Q: What does r2SCAN give for LaSc2Al3N6 (P3m1) (using the YSc2Al3N6 cell parameters)?
A: The density of states N(E) averaged over approximately E_F ± 0.4 eV is 0.133 states/eV per atom.

Q: What does HSE06 give for Nb3Al5 (Pmmm) (remark: doubtful: it includes the strain energy of another functional's geometry)?
A: The formation energy from the elements is -0.39 eV atom⁻¹.